hydrogen interstitial at the interface between In₀.₅Al₀.₅P and the In₀.₅Ga₀.₅P(001) substrate, 1.55×10¹⁴ cm⁻²
functional: HSE06 hybrid DFT
energy relative to the main interface site (as an interstitial, in the interior of In0.5Ga0.5P): -0.05 eV
energy relative to the main interface site (as an interstitial, in the interface): 0.00 eV
energy relative to the main interface site (as an interstitial, in the interior of In0.5Al0.5P): 0.03 eV